crystal, symmetry, system, theory, remark, result
Mo2Si3C5, Imm2, "(010) surface, 15.3 Å film", r²SCAN, -, average DOS within approximately ±0.2 eV of the Fermi level 0.484 states/eV per atom
K2MgGeSe4, -, "slab cut parallel to the (100) plane, about 12 Å thick, orientation given in the ordered crystal's axes, with tellurium in place of the outermost selenium", HSE, -, electron affinity 3.71 eV
Sb2Se2Te, R-3m, "bromine atom occupying a tellurium lattice site, 1 out of 7", SCAN+rVV10, doubtful: it includes the strain energy of another functional's geometry, ΔE_sub -0.49 eV
Fe3N2, Pnma, -, r²SCAN, -, average volume per atom 9.0 A^3/atom
SnGe3, I-42d, "neutral tin vacancy, 32-atom cell, Ge-rich growth conditions", PET-OMat-S (machine-learned potential), -, energy of formation 2.45 eV
Ba2LaNbO6, C2/m, "In substituting for Nb, 1 in 4", optB88-vdW, "doubtful: the moment doesn't fit the electron count, so bands are partly filled on this k-mesh", total spin magnetic moment of the cell 1.852 μB; largest single-site spin moment (m_max) 0.179 μB
MgPt2Si2 (010), C2/m, 10.3 Å thick, HISS, -, vacuum work function 4.29 eV
Hf3Ta2S2Se8, Cm, "neutral tantalum vacancy (next to 1 S and 5 Se), 30-site supercell, all Δμ = 0 relative to the elemental phases", PET-MAD-S 1.6 (machine-learned potential), doubtful: it includes the strain energy of another functional's geometry, energy of formation 3.59 eV
BaO3 (010), Aea2, 3.6 Å thick, HSE, -, ionization energy 5.11 eV
Ti5Ta3C4, R3m, "neutral Ti vacancy (site 3 of 3), 24-atom cell", DFT-LDA, "doubtful: the average over energy may be far from the value at the Fermi level itself, and can even change the other way", average DOS within approximately ±0.4 eV of the Fermi level 0.619 states/eV per atom
SrCa5SSe3Te2, Cm, -, GGA-PBEsol, -, enthalpy of mixing ΔH_mix from the C2/m end members Ca6SSe3Te2 and Sr6SSe3Te2 13.29 meV atom⁻¹
NaAg3ZrSe4, P-43m, -, BLYP, -, bulk modulus B_0 24 GPa
CaRh2GeP, I4mm, "neutral phosphorus-on-germanium antisite, 25-site supercell, all Δμ = 0 relative to the elemental phases", DFT-LDA, doubtful: it includes the strain energy of another functional's geometry, energy of formation -0.15 eV
Ag2ZnSiS2Se2, P1, -, GGA-PBEsol, -, harmonic average of the effective mass of holes over crystal directions 0.984 m_e
AgBiSTe, P4/nmm, -, PBEsol+D3(BJ), -, average DOS within approximately ±0.4 eV of the Fermi level 0.239 states/eV per atom
α-WP2 (010), -, 4.7 Å thick, optB88-vdW, -, vacuum work function 5.24 eV